| compound | symmetry | theory | remark | formation enthalpy [eV/atom] | lab value |
|---|---|---|---|---|---|
| Au3Al | P-6m2 | HSE06 | - | -0.18 | - |
| AgCsBr2 | #129 | MACE-MPA-0+D3(BJ) (machine-learned potential) | - | -1.29 | - |
| Au2VNb | #123 | HSE06 | - | 0.02 | - |
| Mn3MgSe3Te | #156 | HSE06 | not the ground state | -1.03 | - |
| VTi2WC4 | #25 | PBEsol | - | -0.16 | - |
| Ga2AsSb | #129 | LDA | doubtful: it includes the strain energy of another functional's geometry | 0.02 | - |
| SnCu3 | #139 | RPA@r2SCAN | - | -0.02 | SnCu3 (phase not stated): formation enthalpy -8 kcal/mol |
| SrRbCsS2O8 | #160 | r2SCAN | - | -2.21 | - |
| InAl6Sb3As4 | C2/m | rSCAN | doubtful: it includes the strain energy of another functional's geometry | -0.12 | - |
| ZrLi2F6 | #162 | PBEsol | - | -3.44 | - |
| FeCoB2 | #38 | revTPSS | doubtful: it includes the strain energy of another functional's geometry | -0.42 | - |
| Zr4AgAl3 | I4/mmm | HSE06 | - | -0.37 | - |
| TaScPb2O6 | #123 | MACE-MPA-0 (machine-learned potential) | - | -2.48 | - |
| C2CuN2S2 | #14 | rVV10 | - | 0.17 | - |
| InRhRuHf | #216 | HSE06 | - | -0.90 | - |
| Nb3TaAsN3 | #25 | r2SCAN | - | -0.91 | - |
| AuGaSr2N | #123 | PBEsol | - | -0.51 | - |
| Cd3Sn2SeTe4 | #166 | LDA | doubtful: it includes the strain energy of another functional's geometry | -0.26 | - |
| V2HfCN2 | #107 | optPBE-vdW | - | -1.15 | - |
| Pd3Ge | I4/mcm | PBEsol | - | -0.48 | - |
| GaAl2La3Ca3Si3 | #5 | PBEsol | - | -0.56 | - |
| Bi2ZrHf3P2 | #156 | SCAN+rVV10 | - | -0.97 | - |
| PbSbO2Cl | Cmcm | MACE-MPA-0 (machine-learned potential) | - | -1.46 | - |
| Ga2PtZr | #63 | HSE06 | - | -0.93 | - |
| CdFrCl3 | #221 | PET-MAD-S 1.6+D3(BJ) (machine-learned potential) | - | -1.87 | - |
| AgHg2InTe4 | I-42m | r2SCAN | - | -0.29 | - |
| ReMo2S4SeTe | Cm | HSE06+D3(BJ) | doubtful: it includes the strain energy of another functional's geometry | -0.66 | - |
| Mo3Ta4 | #166 | HSE06 | doubtful: it includes the strain energy of another functional's geometry | -0.20 | - |
| InAuSn | I4/mmm | r2SCAN | - | -0.03 | - |
| Sc4Si3GeO14 | Pm | LDA | doubtful: it includes the strain energy of another functional's geometry | -3.26 | - |
| Ag4CsRbP2 | #119 | TM | - | -0.01 | - |
| Hf4CuGaC2 | P-6m2 | optB86b-vdW | doubtful: it includes the strain energy of another functional's geometry | -0.66 | - |